DFT results

Calculations on the gas-phase reaction Se(NMe2)2 + NH3 → Se(NH2)(NMe2) + HNMe2 with ωB97M-V//PBE0-D3(BJ) (remark: not checked against measurements) yield a ΔH_298K for the reaction of 14.9 kJ/mol, a free energy change ΔG for the reaction at 298 K, 1 bar of 7 kJ/mol, a free energy change ΔG for the reaction at 500 K, 1 bar of 0.0 kJ/mol and a free energy change ΔG for the reaction at 700 K, 1 bar of -6 kJ/mol.
Calculations on the gas-phase reaction Al(CH3CH(CH2)CH3)2(N(CH3)2) → AlH(CH3CH(CH2)CH3)(N(CH3)2) + CH3C(CH2)CH3 with PBE0-D3(BJ) (remark: the same calculation in ωB97M-V missed its lab check) yield a ΔH_298K of reaction of 112.3 kJ/mol and a ΔS_reaction (T = 298 K, P = 1 bar) of 184 J/(mol K).
Calculations on the gas-phase reaction Al(MeCp)I2 → Al(MeCp)I + I with ωB97M(2)//PBE0-D3(BJ) (remark: not checked against measurements) yield a ΔH_298K of reaction of 315.4 kJ/mol.
With ωB97M-V//ωB97X-D3(BJ), we obtain for the reaction Si(CH3)4(g) + SiH4(g) → CH3Si(CH3)2SiH3(g) + CH4(g) (remark: not checked against measurements) a 298 K reaction enthalpy of 10.8 kJ/mol, a reaction Gibbs free energy (T = 100 °C, p = 1 bar) of 4.3 kJ/mol, a reaction Gibbs free energy (T = 200 °C, p = 1 bar) of 2.9 kJ/mol, a reaction Gibbs free energy (T = 300 °C, p = 1 bar) of 1.6 kJ/mol and a reaction Gibbs free energy (T = 400 °C, p = 1 bar) of 0.4 kJ/mol.
Calculations on the gas-phase reaction PH2(NEt2) → PH3 + EtN=CHMe with ωB97M(2)//PBE0-D3(BJ) (remark: not checked against measurements) yield a ΔH_298K for the reaction of 56.2 kJ/mol.
With RPBE//PBE0-D3(BJ), we obtain for the gas-phase reaction CF3CHO → CF3 + HCO (remark: not checked against measurements) a ΔH_298K of reaction of 294.8 kJ/mol.
Calculations on the gas-phase reaction CH3CH(CH3)NCCH2 → CH3CHCH3 + CH2CN with PBE0-D3(BJ) (remark: not checked against measurements) yield a ΔH_298K of reaction of 223.2 kJ/mol and a ΔS_reaction (T = 298 K, P = 1 bar) of 191 J/(mol K).
Calculations on the gas-phase reaction Ti(NEt2)4 + H2S → Ti(NEt2)3(SH) + HNEt2 with ωB97M-V//PBE0-D3(BJ) (remark: not checked against measurements) yield a ΔH_298K for the reaction of -46.1 kJ/mol, a free energy change ΔG for the reaction at 298 K, 1 bar of -58 kJ/mol, a free energy change ΔG for the reaction at 500 K, 1 bar of -67 kJ/mol and a free energy change ΔG for the reaction at 700 K, 1 bar of -76 kJ/mol.
With r²SCAN+rVV10//PBE0-D3(BJ), we obtain for the gas-phase reaction HfF3 → HfF2 + F (remark: not checked against measurements) a ΔH_298K of reaction of 673.7 kJ/mol.
Calculations on the gas-phase abstraction IrCl3 + H → IrCl2 + HCl with PBE0-D3(BJ)//ωB97X-D3(BJ) (remark: the same calculation in ωB97M-V missed its lab check on transition metals' reaction enthalpies; strong spin-orbit coupling is left out) yield a 298 K reaction enthalpy of -177.1 kJ/mol.
Calculations on the gas-phase reaction InBr3 + NH3 → InBr2(NH2) + HBr with r²SCAN-D4//PBE0-D3(BJ) (remark: not checked against measurements) yield a ΔH_298K for the reaction of 110.3 kJ/mol.
With PW6B95-D3(BJ)//ωB97X-D3(BJ), we obtain for the gas-phase ligand-exchange reaction ScCl3 + SiH2I2 → ScCl2I + SiH2ClI (remark: not checked against measurements) a 298 K reaction enthalpy of -1.8 kJ/mol.